Simulation summary

the gas-phase dissociative ionization e⁻ + Al(NCO) → Al⁺ + NCO + 2 e⁻ was studied in ωB97M-V//ωB97X-D3(BJ) (remark: not checked against measurements), where its 0 K thermochemical threshold energy equals 11.00 eV. The reaction Si-O + NH3 → Si-NH2 + H-O of one molecule with one Si-O bond in Si28B6P4O75 glass (a borophosphosilicate with Si, B and P in the atomic proportions 14:3:2) (at one 1.65 Å bond picked for a low product, with the attacked Si bonded to 4 O, and the leaving O to 1 P and 1 Si at an angle of 137° to the bond) was studied in transition-state theory on r2SCAN+rVV10 (remark: not checked against measurements; the glass is a bond-switching model; rough, as the saddle's unstable mode wasn't resolved; no tunnelling or back reaction), where its log10 of the pre-exponential factor in s⁻¹ at 900 °C, including the zero-point contribution equals 12.9. Within rev-vdW-DF2 on r2SCAN+rVV10 geometries, single Co atom on freestanding 1H-WS2 monolayer with two adjacent S vacancies in the top S layer (remark: not checked against measurements) is found to have a through-sheet diffusion barrier from above, starting at the landing site of 3.06 eV and an out-of-plane diffusion barrier across the sheet from the bottom side, from the landing site of 1.76 eV. Gd,Ta-codoped polar orthorhombic Hf0.5Zr0.5O2 (Pca2₁) with 6.25% Gd and 6.25% Ta on the cation sites (stress-free, one quasi-random Hf14Zr14Gd2Ta2O64 cell, single domain, axis 1 the long one and 3 along the polarization as counted from fluorite) was studied in PBEsol (remark: not checked against measurements), where its stiffness coefficient C44 equals 83 GPa, its stiffness coefficient C55 equals 84 GPa and its stiffness coefficient C66 equals 122 GPa. Within PW6B95-D3(BJ)//ωB97X-D3(BJ), the pre-reaction complex for the gas-phase abstraction reaction MoI4 + SiH3 → MoI3 + SiH3I (quartet) (remark: not checked against measurements) is found to have an enthalpy relative to the separated reactants at 298 K of -89.8 kJ mol⁻¹. Vacancy-mediated migration of Zr in NiAl (Pm-3m) (on Al's site, paired with a vacancy of Al, rich limits set by the pure elements or spontaneous vacancies, ignoring other compounds) was studied in optB86b-vdW on r2SCAN geometries (remark: the same calculation in r2SCAN missed its lab check; an upper bound; diffusion in real samples may be far faster), where its Ea for diffusion, equilibrium cv, Ni-rich equals 2.30 eV and its Ea for diffusion, equilibrium cv, Al-rich equals 3.37 eV. The reaction Hf(NMe2)4 → C8H23HfN4* + H* (by C-H scission; Hf(NMe2)4 = tetrakis(dimethylamido)hafnium) at a full inhibitor layer of butanethiol (bound by BuSH → C4H9S* + H*; 5.1 per nm²) on bare C54-TiSi2(001) slab (1.57 nm² cell, gas at 10 Pa) was studied in transition-state theory on r2SCAN+rVV10 (remark: not checked against measurements; a higher saddle may lie on the way; a product has no bond to the surface, and might desorb; an unconfirmed saddle; the slab has a lower form; with estimated vibrations), where its log10 of the rate constant of the reverse reaction in s⁻¹ at 250 °C equals -1.9. The reaction N-H* + Hf(MeCp)2Me(OMe) → N-Hf(MeCp)2(OMe)* + CH4 (Hf(MeCp)2Me(OMe) = methoxo(methyl)bis(methylcyclopentadienyl)hafnium) at a full inhibitor layer of butanal (bound by butanal → C4H8O*; 0.9 per nm²) on amorphous Si3N4 with 4.3×10¹⁴ cm⁻² NH2 and 4.3×10¹⁴ cm⁻² NH (1.16 nm² cell, gas at 10 Pa) was studied in transition-state theory on optB88-vdW//r2SCAN+rVV10 (remark: not checked against measurements; its edge-sharing tetrahedra may be unusually reactive; one patch of a glass that a learned potential made; the slab has a lower form; with estimated vibrations), where its common logarithm of the net per-site reaction rate in s⁻¹ at 150 °C, competition from other reactions ignored equals -1.4, its common logarithm of the net per-site reaction rate in s⁻¹ at 250 °C, competition from other reactions ignored equals -1.3 and its common logarithm of the net per-site reaction rate in s⁻¹ at 350 °C, competition from other reactions ignored equals -1.7. an intermediate species in the vapor-phase ligand exchange of MoO2Br2 with BCl3 producing MoO2BrCl and BBrCl2 (singlet, with both the old and the new bonds) was studied in ωB97X-D3(BJ), where its d(B–Br) for the bond formed by the reaction equals 2.15 Å and its MBO(B–Br) for the bond formed during the reaction equals 0.72. Within r²SCAN, the recoil ejection of Cl from the surface of HCl/Si(100) at a coverage of 5.1 HCl per nm² (starting from the clean p(2×2) buckled-dimer surface) (kick along the outward normal to the Cl atom, which has 1 Cl-Si bond to the surface and is outermost, 1.18 nm² cell at 0 K) (remark: Bader's method divides the host's own bonds unreliably) is found to have a pre-recoil average Bader net charge of the silicon atoms bonded to it of 1.36 e. the reaction Ru(cyclo[CCHCHCHCH])(Cp)* → Ru(Cp)* + cyclo[CCHCHCHCH]* on Ru/Si-terminated CsCl-type RuSi(110) was studied in RPBE//rev-vdW-DF2 (remark: the saddle has no imaginary mode on a rigid slab; the barrier may be too low, as DFT didn't follow the whole path), where its activation barrier relative to the adsorbed reactant equals 0.97 eV. Dissolved Si in Ta4N5 (I4/m) (rich limits set by the pure elements or spontaneous vacancies, ignoring other compounds) was studied in PBEsol on r2SCAN geometries (remark: not checked against measurements), where its activation energy for interstitial diffusion at equilibrium under Ta-rich conditions, referenced to the most stable site equals 4.85 eV and its activation energy for interstitial diffusion at equilibrium under N-rich conditions, referenced to the most stable site equals 7.16 eV. Within transition-state theory on optB88-vdW//r2SCAN+rVV10 (no better than guessing on published processes), the initial uptake of tetrakis(dimethylamido)molybdenum with no inhibitor on amorphous Si3N4 bearing 4.3 NH2 and 4.3 NH nm⁻² compared with amorphous SiO2 bearing 4.1 OH nm⁻² (precursor at 10 Pa) (remark: r2SCAN+rVV10 missed its lab check on sticking probabilities; first steps on ideal surfaces, not a film's selectivity; one patch of a glass that a learned potential made; the reference surface relaxed to a lower form; the slab has a lower form; this approach missed its lab check on selectivity; uptake on SiO2 may be too high) is found to have a log10 of the Si3N4/SiO2 uptake rate ratio at 150 °C of -3.6, a log10 of the Si3N4/SiO2 uptake rate ratio at 250 °C of -4.2 and a log10 of the Si3N4/SiO2 uptake rate ratio at 350 °C of -4.6. An O atom (bonded to 2 In, 1 Ga and 1 Zn; 3.48 Å from the defect) at an O vacancy (charge 0; the missing O was bonded to 2 In, 1 Ga and 1 Zn; nearest metals Ga at 1.6 Å, In at 1.8 Å, Zn at 2.3 Å, In at 2.7 Å and In at 3.5 Å) in amorphous indium gallium zinc oxide with an atomic ratio of In:Ga:Zn = 5:1:6 was studied in HSE06 on r2SCAN geometries (remark: such values missed their lab check; a learned potential made the glass), where its nuclear quadrupole coupling constant C_Q of ¹⁷O equals 2.70 MHz. Within HSE06 on r2SCAN geometries, a Ga atom (bonded to 4 O; 3.82 Å from the defect) at an O vacancy holding two H (charge +2; as one H on metal and a hydroxyl; the missing O was bonded to 1 In, 1 Ga and 2 Zn; nearest metals Ga at 1.7 Å, Zn at 2.1 Å, Zn at 2.3 Å, In at 2.8 Å and Ga at 3.5 Å) in amorphous indium gallium zinc oxide with an atomic ratio of In:Ga:Zn = 1:3:2 (remark: such values missed their lab check; a learned potential made the glass) is found to have a ⁷¹Ga quadrupole coupling constant (C_Q) of 14.2 MHz. Within transition-state theory on r2SCAN+rVV10, the reaction Ru(EtCp)2 → C14H17Ru* + H* (by C-H scission; Ru(EtCp)2 = bis(ethylcyclopentadienyl)ruthenium) at a full inhibitor layer of ethanol (bound by EtOH → C2H5O* + ½ H2; 6.7 per nm²), less one molecule per cell, on bare W(110) slab (1.48 nm² cell, gas at 10 Pa) (remark: not checked against measurements; assumes that the H is carried off; the reference layer relaxed to a lower form; with estimated vibrations) is found to have a common logarithm of the net per-site reaction rate in s⁻¹ at 150 °C, competition from other reactions ignored of -9.4, a common logarithm of the net per-site reaction rate in s⁻¹ at 250 °C, competition from other reactions ignored of -7.9 and a common logarithm of the net per-site reaction rate in s⁻¹ at 350 °C, competition from other reactions ignored of -6.9. the gas-phase reaction MoO → Mo + O was studied in PBE0-D3(BJ) (remark: not checked against measurements), where its BDE at 298 K equals 487.0 kJ mol⁻¹ and its ΔrS(298 K, 1 bar) equals 101 J/(mol K). Within r²SCAN, substitutional Si on the In site (Si_In) in bixbyite In2O3 (S6-symmetric In site, charge +1) is found to have a Si off-site displacement Δr of 0.00 Å. the hcp Os(0001) / hcp Ru(0001) junction (listed from the bottom up, strained by up to 0.6%, close-packed rows parallel) was studied in r2SCAN + Landauer transport (remark: this method missed its lab check; an idealized interface), where its resistance-area product equals 0.0764 fΩ m², its mean probability of electron backscattering into the lower Os for incidence from that side equals 3.88 %, its average electron reflection coefficient, incident from the top Ru equals 17.1 % and its area-normalized Landauer conductance equals 1.371 ×10¹⁵ S/m². Within CCSD(T)//ωB97X-D3(BJ), the gas-phase dissociative ionization e⁻ + SiHFBr2 → SiHBr2 + F⁺ + 2 e⁻ (remark: not checked against measurements) is found to have a 0 K thermochemical threshold energy of 23.87 eV. An ordered monolayer of the phosphonic acid C12H27O3P (R-PO(OH)2 → RPO3* + H2, R = dodecyl) on unmodified copper (111) (5.21 molecules per nm², 2 per cell) was studied in rev-vdW-DF2 (remark: this kind of calculation missed its lab check; such changes were mostly too negative; includes a rearrangement of the surface; without spin, though the layer may be magnetic), where its WF shift vs. uncoated substrate equals -0.61 eV. the intermediate in the aqueous cleavage of the Si-Si bond of Si(AsH2)(SiH3)(OH)-SiH3 (a cluster model of silicon with arsenic) by water (3 further explicit waters, in pure water, direct path with no adduct; at this point: with the bond broken and a new group on the center) was studied in ωB97M-V/SMD//B3LYP-D4, where its intrinsic atomic orbital partial charge on the central silicon atom equals 1.13 e and its partial charge on the leaving silicon from intrinsic atomic orbital analysis equals -0.23 e. the gas-phase ion-pair formation e⁻ + GeCl2(NCMe) → GeCl2⁻ + MeCN⁺ + e⁻ (NCMe: acetonitrile) was studied in PBE0-D3(BJ)//ωB97X-D3(BJ) (remark: not checked against measurements), where its 0 K thermochemical threshold energy equals 10.80 eV. A C atom (in CH3Cl2Si; bonded to 3 H and Si) of reacted SiMeCl3 (split into CH3Cl2Si (on Ru) and Cl (on Ru)) on Ru(0001) (clean surface) (coverage 0.99 per nm²) was studied in PBEsol ΔSCF on r2SCAN+rVV10 geometries (remark: not checked against measurements; other products may be lower), where its core-level C 1s binding-energy shift (relative to C bonded to 3 H and Si in gaseous SiMeCl3, after adding the adsorbate-free surface's work function) equals -1.77 eV. The reaction SiMe2(NMe2)2 → SiMe2(NMe2)* + NMe2* (SiMe2(NMe2)2 = bis(dimethylamino)dimethylsilane) on amorphous MoO3 slab with a surface OH density of 4.1 per nm², modeling the native oxide on molybdenum (1.46 nm² cell) was studied in r2SCAN+rVV10 (remark: not checked against measurements; one patch of a glass that a learned potential made), where its ΔEr for forming the adsorbed products from the non-interacting reactants equals -1.52 eV. Within LAK on r2SCAN geometries, 4H-SiC (space group P6₃mc) in which Ga replaces 6.25% of the Si atoms (3.0×10²¹ cm⁻³) (periodic array of neutral dopants, site beside 4 C (hexagonal), at the undoped r2SCAN lattice, site symmetry 3m, no spin-orbit coupling) (remark: not checked against measurements; another form is close in energy, and other methods may prefer it; its carriers are neither clearly free nor bound) is found to have a shift of the lowest split CBM level upon doping of 0.042 eV, a Bloch spectral weight of the lowest-lying level of the split CB edge of 24 %, a doping-induced shift of the second-lowest level of the split conduction band edge of 0.125 eV, a spectral weight (split conduction band edge, 2nd-lowest level) of 41 %, a dopant-induced energy shift of the third-lowest level arising from conduction-band-edge splitting of 0.391 eV and a spectral weight of the third-lowest level into which the conduction band edge splits of 23 %. Within PBEsol, the step along [1-10] on the (110) surface of RuAl (Pm-3m) (unreconstructed, one layer high, from the vicinal (3 3 -1) surface with terraces 8.9 Å wide, lowest-energy edge termination in PBEsol at midway chemical potentials, whose least coordinated atom is Al with 7 neighbours, with 0.5 more Al atoms per period than the crystal and its terraces would have) (remark: the same calculation in r2SCAN+rVV10 missed its lab check; not converged with the slab's thickness or the k-mesh) is found to have a step formation energy per period at chemical potentials midway between the elemental limits of 159 meV, a formation energy per unit length of step edge (chemical potentials centered between the pure-element bounds) of 37.9 meV/Å, a ruthenium-rich step-edge formation energy per repeat (μ_Ru at its pure-element value) of 467 meV and an aluminum-rich step-edge formation energy per repeat (μ_Al at its pure-element value) of -148 meV. The reaction CH3* + H* → CH4(g) (recombinative desorption) at two top atoms that surface each other across a trough (Ga-CH3 and N-H) on otherwise uncovered (10-10) surface of GaN (1.32 nm² cell) was studied in HSE06-D3(BJ)//r2SCAN+rVV10 (remark: r2SCAN+rVV10 missed its lab check on barriers), where its Ea equals 1.58 eV and its reverse activation barrier measured from the adsorbed final state equals 0.70 eV. Within r2SCAN+rVV10, the reaction C4H10O3P* + H2 → BuPO3H2 + H* at a full inhibitor layer of butylphosphonic acid (bound by BuPO3H2 + OH* → PC4H10O3* + H2O; 0.7 per nm²) on methyl-functionalized amorphous SiO2 (model of SiOCH) with 2.8 Si-CH3/nm² and 1.4 OH/nm² (1.45 nm² cell) (remark: one patch of a glass that a learned potential made; the slab may have a lower form) is found to have a Bader charge of the reacting Si atom at the transition state of 3.30 e. gaseous Ta(NEt2) (name: (diethylamido)tantalum) was studied in ωB97X-D3(BJ), where its Ta partial atomic charge (Hirshfeld) equals 0.07 e, its Hirshfeld fragment charge q(NEt2) equals -0.07 e, its integrated spin density on the Ta atom (Hirshfeld partitioning) equals 1.94 and its Hirshfeld spin population on the NEt2 ligand equals 0.06. MoF6 adsorbed on a full inhibitor layer of butylphosphonic acid (bound by BuPO3H2 + OH* → PC4H10O3* + H2O; 5.4 per nm²), less one molecule per cell, on amorphous Al2O3 with 7.2 OH per nm² (1.11 nm² cell) was studied in optB88-vdW//r2SCAN+rVV10 (remark: not checked against measurements; includes a rearrangement of the surface; one patch of a glass that a learned potential made; the reference layer relaxed to a lower form; the slab has a lower form), where its E_ads of the molecule (negative = bound) equals -0.89 eV. Within HSE06 on r2SCAN+rVV10 geometries, a vdW heterobilayer (top layer PtSe2, bottom layer ZrS2, 0° twist, AbC AbC stacking) (sites lettered from the bottom, anions in capitals, strained to a common lattice) (remark: not checked against measurements) is found to have a computed VBM–CBM gap of 1.0 eV.